Computed values

r2SCAN shifted to the HSE06 gap predicts that BaBiVO5 (P-1) has a lowest photon energy with direct absorption coefficient α_dir ≥ 1 μm⁻¹ of 4.32 eV, a computed optical absorption onset relative to Eg of 0.17 eV, a lowest photon energy with direct absorption coefficient α_dir ≥ 10 μm⁻¹ of 4.58 eV, a coefficient of direct absorption for 589 nm light of 0.00 per μm and an ideal PCE at 0.5 μm absorber thickness (direct transitions only) of 0.0 %.

r2SCAN+rVV10 shifted to the HSE06 gap predicts that Cs₆Ho₂₁S₃₄Cl (C2/m) (remark: 4f levels left out) has a lowest photon energy with direct absorption coefficient α_dir ≥ 1 μm⁻¹ of 3.21 eV, a computed optical absorption onset relative to Eg of 0.45 eV, a lowest photon energy with direct absorption coefficient α_dir ≥ 10 μm⁻¹ of 3.66 eV, a coefficient of direct absorption for 589 nm light of 0.00 per μm and an ideal PCE at 0.5 μm absorber thickness (direct transitions only) of 2.9 %.

r2SCAN shifted to the HSE06 gap with spin–orbit coupling predicts that Rb₃BaBi(P₂O₇)₂ (P2₁) has a lowest photon energy with direct absorption coefficient α_dir ≥ 1 μm⁻¹ of 5.19 eV, a computed optical absorption onset relative to Eg of 0.03 eV, a lowest photon energy with direct absorption coefficient α_dir ≥ 10 μm⁻¹ of 5.24 eV, a coefficient of direct absorption for 589 nm light of 0.00 per μm and an ideal PCE at 0.5 μm absorber thickness (direct transitions only) of 0.0 %.

r2SCAN+U+rVV10 shifted to the HSE06 gap gives MgV6O5F19 (P1) a lowest photon energy with direct absorption coefficient α_dir ≥ 1 μm⁻¹ of 3.12 eV, a computed optical absorption onset relative to Eg of 0.14 eV, a lowest photon energy with direct absorption coefficient α_dir ≥ 10 μm⁻¹ of 3.78 eV, a coefficient of direct absorption for 589 nm light of 0.00 per μm and an ideal PCE at 0.5 μm absorber thickness (direct transitions only) of 1.8 %.

r2SCAN shifted to the HSE06 gap gives NaSr₂NpO₆ (P2₁/c) a lowest photon energy with direct absorption coefficient α_dir ≥ 1 μm⁻¹ of 3.27 eV, a computed optical absorption onset relative to Eg of 0.09 eV, a lowest photon energy with direct absorption coefficient α_dir ≥ 10 μm⁻¹ of 4.39 eV, a coefficient of direct absorption for 589 nm light of 0.00 per μm and an ideal PCE at 0.5 μm absorber thickness (direct transitions only) of 1.6 %.

r2SCAN+rVV10 shifted to the HSE06 gap predicts that Na₃Sr₂PaSe₆ (C2/m) has a lowest photon energy with direct absorption coefficient α_dir ≥ 1 μm⁻¹ of 3.14 eV, a computed optical absorption onset relative to Eg of 0.28 eV, a lowest photon energy with direct absorption coefficient α_dir ≥ 10 μm⁻¹ of 3.22 eV, a coefficient of direct absorption for 589 nm light of 0.00 per μm and an ideal PCE at 0.5 μm absorber thickness (direct transitions only) of 4.4 %.

r2SCAN+U+rVV10 shifted to the HSE06 gap gives Na₂BaMnI₆ (R3) a lowest photon energy with direct absorption coefficient α_dir ≥ 1 μm⁻¹ of 4.51 eV, a computed optical absorption onset relative to Eg of 0.13 eV, a lowest photon energy with direct absorption coefficient α_dir ≥ 10 μm⁻¹ of 4.74 eV, a coefficient of direct absorption for 589 nm light of 0.00 per μm and an ideal PCE at 0.5 μm absorber thickness (direct transitions only) of 0.0 %.

r2SCAN+rVV10 shifted to the HSE06 gap predicts that C₂₀H₁₈F₈I₂N₄O₂ (P1̄) has a lowest photon energy with direct absorption coefficient α_dir ≥ 1 μm⁻¹ of 4.78 eV, a computed optical absorption onset relative to Eg of 0.04 eV, a lowest photon energy with direct absorption coefficient α_dir ≥ 10 μm⁻¹ of 4.97 eV, a coefficient of direct absorption for 589 nm light of 0.00 per μm and an ideal PCE at 0.5 μm absorber thickness (direct transitions only) of 0.0 %.

r2SCAN shifted to the HSE06 gap predicts that NaBa₃Eu₃Si₆O₂₀ (Ama2) has a lowest photon energy with direct absorption coefficient α_dir ≥ 1 μm⁻¹ of 3.50 eV, a computed optical absorption onset relative to Eg of 0.00 eV, a lowest photon energy with direct absorption coefficient α_dir ≥ 10 μm⁻¹ of 9.14 eV, a coefficient of direct absorption for 589 nm light of 0.00 per μm and an ideal PCE at 0.5 μm absorber thickness (direct transitions only) of 0.9 %.

r2SCAN+rVV10 shifted to the HSE06 gap gives CsCrP2Se2S5 (C2) a lowest photon energy with direct absorption coefficient α_dir ≥ 1 μm⁻¹ of 2.90 eV, a computed optical absorption onset relative to Eg of 0.02 eV, a lowest photon energy with direct absorption coefficient α_dir ≥ 10 μm⁻¹ of 3.19 eV, a coefficient of direct absorption for 589 nm light of 0.00 per μm and an ideal PCE at 0.5 μm absorber thickness (direct transitions only) of 5.8 %.

r2SCAN+U shifted to the HSE06 gap gives MoF3 (R-3c) a lowest photon energy with direct absorption coefficient α_dir ≥ 1 μm⁻¹ of 4.23 eV, a computed optical absorption onset relative to Eg of 0.21 eV, a lowest photon energy with direct absorption coefficient α_dir ≥ 10 μm⁻¹ of 4.87 eV, a coefficient of direct absorption for 589 nm light of 0.00 per μm and an ideal PCE at 0.5 μm absorber thickness (direct transitions only) of 0.0 %.

r2SCAN+rVV10 shifted to the HSE06 gap gives C₂₁H₃₀AgF₆Sb (R3) a lowest photon energy with direct absorption coefficient α_dir ≥ 1 μm⁻¹ of 4.78 eV, a computed optical absorption onset relative to Eg of 0.15 eV, a lowest photon energy with direct absorption coefficient α_dir ≥ 10 μm⁻¹ of 5.71 eV, a coefficient of direct absorption for 589 nm light of 0.00 per μm and an ideal PCE at 0.5 μm absorber thickness (direct transitions only) of 0.0 %.